Relaxed structures from a DFT study of the ligand transfer F* + Si(CH3)4 → CH3* + SiF(CH3)3, which hands CH3 to a top Zr atom (originally bonded to 6 F) on β-ZrF4(100)

They can include metastable forms and reference structures, such as a clean host or a free molecule. Learned potentials proposed many of the starting structures, and made any amorphous part.

A slab (C4F128H12SiZr32), relaxed in r2SCAN+rVV10 with the first 54 atoms held:
177
Lattice="12.5928 0 0 3.1541 12.1914 0 0 0 32.5" pbc="T T F"
F 8.293 0.229 6.013
F 3.203 1.425 6
F 3.574 6.325 6.014
F 11.076 7.521 6
F 10.513 4.226 6.604
F 6.764 6.041 6.618
F 5.794 10.322 6.604
F 14.638 12.137 6.617
F 1.495 4.386 6.896
F 9.369 10.482 6.896
F 5.878 0.895 7.079
F 13.751 6.991 7.079
F 4.005 3.724 7.285
F 11.879 9.819 7.285
Zr 4.113 1.719 7.613
Zr 2.83 5.574 7.57
Zr 11.987 7.815 7.613
Zr 10.704 11.67 7.57
F 10.845 2.102 8.087
F 6.126 8.197 8.088
F 8.74 5.354 8.188
F 4.021 11.45 8.188
F 11.486 5.972 8.32
F 6.767 12.068 8.32
F 4.787 5.819 8.4
F 12.66 11.915 8.4
Zr 11.532 0.152 8.48
Zr 10.416 4.125 8.471
Zr 6.812 6.248 8.48
Zr 5.697 10.221 8.471
F 7.436 0.999 9.049
F 2.662 2.151 9
F 2.717 7.094 9.049
F 10.536 8.247 9.001
F 0.376 1.393 9.327
F 5.309 2.244 9.284
F 8.855 3.015 9.265
F 12.305 3.808 9.312
F 6.688 4.335 9.289
F 8.249 7.488 9.327
F 13.182 8.34 9.285
F 4.135 9.111 9.265
F 7.586 9.904 9.312
F 14.561 10.431 9.289
F 2.225 4.56 9.396
F 10.1 10.656 9.396
F 10.72 0.757 10.428
Zr 7.088 2.545 10.386
Zr 1.327 2.974 10.4
F 10.132 5.055 10.414
F 6.001 6.853 10.428
Zr 2.369 8.641 10.386
Zr 9.201 9.069 10.4
F 5.413 11.15 10.414
F 6.21 0.948 11.433
F 1.831 1.19 11.448
F 8.64 1.644 11.486
F 3.091 3.336 11.49
F 8.03 4.058 11.459
F 13.383 4.648 11.534
F 14.079 7.057 11.452
F 9.707 7.292 11.452
F 3.921 7.74 11.489
F 10.969 9.444 11.495
F 3.309 10.15 11.46
F 8.68 10.734 11.547
F 12.282 2.46 11.562
F 5.626 3.477 11.555
F 7.562 8.557 11.569
F 13.495 9.57 11.558
Zr 9.38 5.393 12.345
Zr 4.662 11.485 12.343
F 12.212 0.098 12.365
Zr 10.605 1.467 12.366
F 10.293 3.492 12.384
F 7.492 6.196 12.365
Zr 5.889 7.559 12.368
F 5.57 9.58 12.392
F 5.09 5.685 12.743
F 11.384 5.689 12.781
F 6.67 11.776 12.772
F 12.967 11.78 12.756
F 4.598 1.787 13.133
F 2.686 5.17 13.106
Zr 4.299 3.817 13.168
Zr 13.398 5.98 13.16
F 12.483 7.883 13.184
Zr 12.175 9.911 13.175
F 10.567 11.282 13.151
Zr 8.684 12.09 13.154
F 1.511 0.655 13.961
F 6.898 1.285 13.952
F 9.294 1.796 13.969
F 13.091 4.036 14.025
F 8.612 4.336 14.013
F 9.366 6.754 13.976
F 2.191 7.327 13.989
F 4.572 7.874 13.975
F 10.517 8.948 14.025
F 8.348 10.155 14.049
F 3.898 10.428 14.022
F 11.805 1.868 14.073
F 2.672 2.834 14.056
F 6.204 3.659 14.079
F 7.083 7.949 14.101
F 14.11 9.737 14.063
F 4.875 0.214 15.092
Zr 0.977 2.304 15.132
Zr 7.816 2.735 15.125
F 4.138 4.628 15.092
F 12.74 6.252 15.108
Zr 8.848 8.422 15.144
Zr 3.098 8.809 15.118
F 12.061 10.683 15.117
F 9.588 3.162 16.111
F 4.896 9.276 16.076
F 0.191 0.663 16.194
F 8.223 0.927 16.168
F 2.597 1.453 16.237
F 6.07 2.219 16.232
F 3.525 7.06 16.244
F 10.528 7.596 16.194
F 13.917 8.298 16.194
F 9.769 10.009 16.25
F 1.877 3.89 16.255
F 8.187 6.79 16.315
F 12.159 3.053 16.461
F 7.383 4.277 16.472
F 7.468 9.139 16.5
F 2.687 10.3 16.538
Zr 4.498 1.118 17.042
Zr 3.348 5.127 17.046
Zr 12.371 7.202 17.044
Zr 11.232 11.237 17.049
F 6.755 11.442 17.097
F 11.405 5.373 17.184
F 5.402 5.58 17.155
F 13.293 11.811 17.191
F 4.082 3.181 17.35
F 14.083 6.049 17.419
F 11.983 9.302 17.383
F 9.374 12.157 17.432
Zr 10.712 3.455 17.945
Zr 7.302 5.762 17.925
Zr 5.918 9.671 17.908
Zr 15.202 11.834 17.911
F 9.137 4.864 18.209
F 6.466 7.609 18.225
F 4.566 11.407 18.206
F 11.806 1.561 18.463
F 9.334 2.279 18.563
F 4.296 8.945 18.633
F 4.276 1.077 18.906
F 3.464 5.225 18.916
F 12.206 7.212 18.923
F 11.359 11.356 18.917
H 9.753 6.877 19.156
H 8.54 8.217 19.27
F 6.978 10.007 19.446
F 11.523 4.044 19.546
F 6.694 4.87 19.469
F 14.699 11.038 19.534
C 8.953 7.327 19.739
H 8.17 6.604 20.011
H 11.624 9.036 20.618
H 10.263 10.129 20.891
C 10.785 9.253 21.281
H 11.356 6.021 21.487
Si 9.638 7.801 21.463
C 10.513 6.295 22.126
H 7.62 9.101 22.054
H 9.846 5.432 22.182
H 11.196 9.524 22.257
C 8.156 8.259 22.501
H 7.455 7.427 22.598
H 10.9 6.48 23.131
H 8.459 8.555 23.508
